Ga2RaH6 (R3m) was studied in rVV10, where its cell volume per atom equals 16.8 Å³/atom.
Within PET-OMat-S (machine-learned potential), In2PAs (R-3m) is found to have an elastic tensor component C44 of 23.78 GPa, a Voigt-Reuss-Hill Poisson ratio ν_VRH of 0.266, a Vickers hardness HV from an empirical formula of 3.972 GPa, a vL (polycrystal) of 4.104 km s⁻¹, a shear sound speed (polycrystalline) of 2.316 km s⁻¹ and a θD from the mean sound velocity of 251.4 K.